DFT results

Crystal	Symmetry	Functional	Remark	Result
SrCuF4	I4/mcm	hybrid DFT (HSE06)	doubtful	calculated widest gap near the Fermi level 5.261 eV
ScRuC2	P4/nmm	HISS	-	density of states within about 0.4 eV of the Fermi level 0.347 states/eV per atom